Calculated properties

N dopant at the O site of amorphous In-Ga-O with cation ratio In:Ga = 1:2, mean over sites / r²SCAN (remark: a learned potential made the glass; not checked against measurements, and a related check on crystals missed) / energy change on filling the oxygen vacancy from ½N2 (charge 0 before and -1 after, Fermi level at the conduction band edge, negative if favourable) -0.10 eV / energy change on filling the oxygen vacancy from ½N2 (charge +2 before and -1 after, Fermi level at the conduction band edge, negative if favourable) -0.08 eV
Cl_O in amorphous In-Ga-Zn-O (In:Ga:Zn = 2:1:2), at an O site originally bonded to Ga at 1.82 Å, In at 2.17 Å, In at 2.27 Å, In at 2.31 Å / HSE (remark: a learned potential made the glass; not checked against measurements; one site in one model) / energy change on filling the oxygen vacancy from ½Cl2 (charge 0 before and +1 after, Fermi level at the conduction band edge, negative if favourable) -1.28 eV / energy change on filling the oxygen vacancy from ½Cl2 (charge +2 before and +1 after, Fermi level at the conduction band edge, negative if favourable) -1.29 eV